Computed values

| Crystal | Space group | Case | Theory | Result |
|---|---|---|---|---|
| Y2IrNi3Ga4 | P-4m2 | neutral Ga vacancy (site 1 of 3), 30-atom cell | GGA-PBEsol | mean density of states in a window of roughly ±0.4 eV centred on E_F 0.593 states/eV per atom |
| Ta4VMoC4 | P-1 | Zr substituting for Ta (site 2 of 2), 1 in 12 | r²SCAN | unit-cell edge length a 3.116 angstrom; cell parameter along the b axis 5.404 angstrom; c 7.525 angstrom; average bond length at the dopant site (3 nearest neighbors) 2.210 angstrom; volume change per atom 1.164 % |